First-principles data

Crystal & System & Functional & Remark & Result \\
\hline
H-covered Si(001)-(2×1) with rebonded SB step edges, apart from the reacting sites & reaction SiHCl3(g) → SiCl3* + H* (dissociative adsorption) at the two atoms of the upper terrace's last dimer (bare Si and bare Si), 4.73 nm² surface cell & transition-state theory on r2SCAN+rVV10 & this method missed its lab check on barriers & log10 of the rate constant in s⁻¹ from the adsorbed state at 800 °C 10.0; log10 of the rate constant in s⁻¹ from the adsorbed state at 1000 °C 10.2 \\
otherwise clean Si(001)-2×1, with its top three layers of Ge & reaction H* + H* → H2(g) (recombinative desorption) at neighbouring atoms of two dimers in one row (Ge-H and Ge-H), 2.36 nm² surface cell & transition-state theory on HSE06-D3(BJ)//r2SCAN+rVV10 & r2SCAN+rVV10 missed its lab check on barriers; a state with two lone dangling bonds may have a lower, spin-polarized form; its electronic state is in doubt & log10 of the rate constant in s⁻¹ at 400 °C -1.0; log10 of the rate constant in s⁻¹ at 600 °C 2.5; log10 of the rate constant in s⁻¹ at 800 °C 4.7; log10 of the rate constant in s⁻¹ at 1000 °C 6.2 \\
amorphous SiO$_2$ surface with an OH density of 4.1 nm⁻² & reaction O-H* + SiH3(NSi2H6) → O-SiH2(NSi2H6)* + H2 (first ligand exchange), 1.45 nm² surface cell & transition-state theory on r2SCAN+rVV10 & this method missed its lab check on barriers; one patch of a glass that a learned potential made & log10 of the rate constant in s⁻¹ from the adsorbed state at 300 °C 0.6; log10 of the rate constant in s⁻¹ from the adsorbed state at 400 °C 2.2 \\